Calculated properties

Formula  Space group  Case  Theory  Remark  Result
hydroxylated monoclinic ZrO2(-111) surface (4.5 bridging OH/nm²)  -  C atom (bonded to H, 2 C and Hf; C-C 1.41 to 1.42 Å, C-Hf 2.53 Å; one of 5 alike) of intact adsorbed HfCp2Cl2, surface coverage 0.75 nm⁻²  PBEsol ΔSCF on r2SCAN+rVV10 geometries  not checked against measurements; partly dissociated, with a bond stretched by over 18%; at best metastable, as a reacted form is lower; a bond of the surface opens  core-level C 1s binding-energy shift (relative to C bonded to H, 2 C and Hf in gaseous HfCp2Cl2) -1.34 eV
wurtzite GaN with Zn on 37.5% of the cation sites and Mo on 12.5% of the cation sites  -  stress-free, one quasi-random Ga24Zn18Mo6N48 cell  r2SCAN+rVV10  -  average effective coordination number of Ga 3.8; average bond distance of Ga to its bonded neighbors 1.937 Å; average effective coordination number of Zn 3.7; average bond distance of Zn to its bonded neighbors 2.005 Å; average effective coordination number of Mo 3.9; average bond distance of Mo to its bonded neighbors 1.878 Å
ordered Mg0.5Zn0.5Se  P-4m2, tetragonal  gallium dopant on a magnesium site, alloy with ordered site occupancies  hybrid DFT (HSE06)  this charge state isn't settled  nearest-neighbor Ga-Se distance (charge state -1) 2.58 Å; Δr(Ga) from the lattice site, q = -1 1.58 Å
thermal ALD of Mo5Si3 on Si-terminated Mo5Si3(110) from MoF6, then Si3H8  -  doses: 10 Pa for 2 s then 100 Pa for 10 s, with 5 s purges  a mean-field microkinetic model on optB88-vdW//rev-vdW-DF2 (worse than guessing on published processes)  this model missed its lab check; some by-products' volatility is assumed; saturation is unsure, as dense layers rebuild the surface; no growth of Mo5Si3; that may be false, as this functional puts deposition too far uphill  net areal density of Mo atoms added per cycle at 100 °C 0.00 atoms/nm²; net areal density of Si atoms added per cycle at 100 °C 0.00 atoms/nm²
Ta2AlC  P6_3/mmc, hexagonal  migration of the iridium interstitial  RPBE on r2SCAN geometries  not checked against measurements  activation energy for migration within the (001) plane 0.46 eV; Em (3D), upper bound 9.55 eV; formation energy of the highest transition state for Ir migration, referenced to bulk Ir 0.94 eV
gaseous SiI(NMe2)2  -  name: bis(dimethylamido)iodosilicon  G0W0@ωB97X-D3(BJ)//ωB97X-D3(BJ)  not checked against measurements  BE of occupied level 13 (levels counted from the highest, degeneracies grouped) 14.2 eV; BE of occupied level 14 (levels counted from the highest, degeneracies grouped) 15.2 eV; BE of occupied level 15 (levels counted from the highest, degeneracies grouped) 15.5 eV; BE of occupied level 16 (levels counted from the highest, degeneracies grouped) 15.8 eV; BE of occupied level 17 (levels counted from the highest, degeneracies grouped) 16.3 eV; BE of occupied level 18 (levels counted from the highest, degeneracies grouped) 17.3 eV
Sn atom inserted into amorphous TiN  -  geometry-optimized from the largest cavities, site average  PBEsol on r2SCAN geometries  the same calculation in r2SCAN missed its lab check; a learned potential made the glass; the glass settled further at some sites; single hops understate the barrier to diffusion  lowest hopping barrier (single jump) 2.41 eV
InGaZnO4  P2/m  Sn on In's site next to a vacancy of Zn, with its cations ordered, on the In site with 6 O neighbours at a mean 2.19 Å, net spin 1 μB at charge 0 and 0 μB at charge -1  hybrid DFT (HSE06)  one charge is never the lowest (negative U); the carrier changes its orbital on the way; from an extrapolated curve; such barriers missed their lab check, and real ones can be far lower  classical barrier to hole trapping by the defect in charge state -1, from configuration-coordinate curves 0.01 eV
an O vacancy in amorphous In-Sn oxide (In:Sn = 5:1)  -  mean over sites  HSE06 (relaxed in HSE06)  a learned potential made the glass; not checked against measurements; the RPA puts such levels lower in energy; some of its traps are shallow in r2SCAN, and may ionise in a larger cell; leaves out sites that trap nothing; at some sites another trap is over 1 eV lower  transition level (+2/0) below Ec -0.73 eV; +2/0 defect level depth below the conduction band edge (positive = below EC), after any hop to a lower-energy site in each charge state -0.97 eV
reaction NiCp(NO)* → Ni(NO)* + (Cp)* on Si-terminated NiSi2(111) precovered with 15.6 Si per nm²  -  simulation cell of 1.15 nm² in the surface plane  optB88-vdW//rev-vdW-DF2  the same calculation in rev-vdW-DF2 missed its lab check on clean surfaces' barriers; the surface itself rearranges; the clean surface was searched harder than the layer; only an estimate, as no saddle converged  ETS(covered) − ETS(clean), both relative to the gas phase 0.91 eV
bare zinc-blende ZnS(110)  -  etch step CH3Cl(g) → CH3 (on 1 S) + Cl (on 1 Zn) (CH3Cl breaking its C-Cl bond), 1.22 nm² cell  RPBE//r2SCAN+rVV10  not checked against measurements  intrinsic activation energy (relative to the adsorbed reactant) 1.12 eV; ETS − E_separated reactants 1.17 eV; reverse barrier 1.07 eV; Ea,overall (largest rise from any state to a later one) 1.17 eV
4H-SiC  -  defect pair of a phosphorus dopant on a carbon site and a titanium dopant on a silicon site, 4H polytype, charge 0, spin 1/2, on the quasi-cubic site of C and the quasi-cubic site of Si, about Cs symmetry, nucleus: Ti with 4 C at 1.97 to 2.40 Å, 1 P at 2.36 Å and 1 Si at 2.63 Å, part of the defect and with the most spin  DD-PBE0 on HSE06 geometries  transition-metal guests' couplings missed their lab check; not fully relaxed; much of the isotropic part may be the PAW potential's error; the orbital term is left out, and may be large  ⁴⁷Ti Fermi contact term a_iso 25.2 MHz
HfO2/Si(001) interface  -  Hf atom (bonded to 7 O at 2.04 to 2.36 Å; 3.1 Å from the defect's centre; 3.0 Å into the amorphous HfO2 from the interface) at an O vacancy with added 2 H (charge 0; at the interface) in a stack  r2SCAN ΔSCF on HSE06 geometries  atoms' shifts narrowly missed their lab check; one small model of the interface; the frozen core made Hf's shifts 21% too large in test molecules  ΔEB(Hf 4f) relative to the same atom in the defect-free system -0.11 eV
reaction AlH3(N(CH3)3)* → AlH2(N(CH3)3)* + H* on Al-terminated Al3Ta(110) precovered with 7.2 Br per nm²  -  simulation cell of 1.4 nm² in the surface plane  RPBE//rev-vdW-DF2  the layer has a lower arrangement that the search missed; the surface itself rearranges; may include a further rebuilding of the surface  transition-state energy relative to the gas-phase reactant 1.22 eV
a-InGaZnO (In:Ga:Zn = 5:1:6)  -  O atom (bonded to 1 In and 3 Zn at 1.96 to 2.16 Å), no defects, quench #7  LAK on r2SCAN geometries  such values missed their lab check; a learned potential made the glass  C_Q(¹⁷O) -2.11 MHz
clean Ni(111)  -  ordered monolayer of the phosphonic acid C11H25O4P (R-PO(OH)2 → RPO3H* + ½ H2, R = 11-hydroxyundecyl), 3.85 molecules/nm², 1 per cell  BEEF-vdW on rev-vdW-DF2 geometries  not checked against measurements  per-molecule reaction energy ΔEr (from the uncoated surface and gaseous reactant, ΔEr < 0 favorable) -1.42 eV; substrate work function before coating 5.28 eV